First-principles data

formula & symmetry & case & theory & EA [eV] \\
\hline
Na2Mg2NiH6 & Pnma & (110) surface, ending in NaH over NaMg2H2, from the bulk band edges & HSE & 0.86 \\